crystal	space group	system	method	remark	result
cubic Au (gold)	Fm-3m, no. 225	vacancy-mediated jump of one Ga solute atom into an adjacent vacant Au site, hop length 2.92 Å, hop vector (0, 0.5, 0.5) in units of the lattice vectors a, b, c	RPBE	not checked against measurements	saddle-point energy relative to the initial state 0.10 eV
orthorhombic Rh2Si	Pnma, no. 62	migration of a lattice Rh atom into a neighboring V_Rh site, Rh(4c) → Rh(4c), d = 2.8 Å, jump vector (-0.18, -0.5, -0.23) in units of a, b, c, nearest neighbor Si at 2.47 Å from the initial site and 2.39 Å from the final site	r2SCAN	not checked against measurements	saddle-point energy relative to the initial state 1.51 eV; energy barrier for the reverse jump 1.55 eV
cubic W (wolfram)	Im-3m, no. 229	vacancy-mediated jump of one Mo solute atom into an adjacent vacant W site, hop length 2.74 Å, hop vector (0.5, 0.5, 0.5) in units of the lattice vectors a, b, c	RPBE	not checked against measurements	saddle-point energy relative to the initial state 1.56 eV
orthorhombic LuSi (lutetium monosilicide)	Cmcm, no. 63	migration of a lattice Lu atom into a neighboring V_Lu site, hop length 3.58 Å, hop vector (-0.5, 0.22, -0.5) in units of the lattice vectors a, b, c	PBEsol	not checked against measurements	saddle-point energy relative to the initial state 2.27 eV
Al3Ni	Pnma	jump of one host Al atom into a neighboring Al vacancy, 2.72 Å jump with fractional vector -0.34, 0.11, 0.27, from the 8d Al site to an equivalent one	r2SCAN	not checked against measurements	saddle-point energy relative to the initial state 0.69 eV
cubic Nb (columbium)	Im-3m, no. 229	vacancy-mediated jump of one Pd solute atom into an adjacent vacant Nb site, hop length 2.86 Å, hop vector (0.5, 0.5, 0.5) in units of the lattice vectors a, b, c	RPBE	not checked against measurements	saddle-point energy relative to the initial state 1.01 eV
Ru	P63/mmc	jump of one solute Hf atom into a neighboring Ru vacancy, 2.7 Å jump with fractional vector 1, 1, 0	PBEsol	not checked against measurements	saddle-point energy relative to the initial state 1.06 eV
Rh	Fm-3m	jump of one solute Nb atom into a neighboring Rh vacancy, 2.69 Å jump with fractional vector 0, 0.5, 0.5	RPBE	not checked against measurements	saddle-point energy relative to the initial state 1.45 eV
Ir	Fm-3m	jump of one solute Hf atom into a neighboring Ir vacancy, 2.72 Å jump with fractional vector 0, 0.5, 0.5	PBEsol	not checked against measurements	saddle-point energy relative to the initial state 1.57 eV
cubic Al (aluminium)	Fm-3m, no. 225	vacancy-mediated jump of one Sb solute atom into an adjacent vacant Al site, hop length 2.83 Å, hop vector (0, 0.5, 0.5) in units of the lattice vectors a, b, c	RPBE	not checked against measurements	saddle-point energy relative to the initial state 0.27 eV
tetragonal CuAl2 (copper dialuminide)	I4/mcm, no. 140	migration of a lattice Al atom into a neighboring V_Al site, hop length 2.85 Å, hop vector (0.18, 0.18, -0.5) in units of the lattice vectors a, b, c	RPBE	not checked against measurements	saddle-point energy relative to the initial state 0.52 eV
cubic Ta (elemental tantalum)	Im-3m, no. 229	vacancy-mediated jump of one Ag solute atom into an adjacent vacant Ta site, hop length 2.86 Å, hop vector (0.5, 0.5, 0.5) in units of the lattice vectors a, b, c	RPBE	not checked against measurements	saddle-point energy relative to the initial state 0.81 eV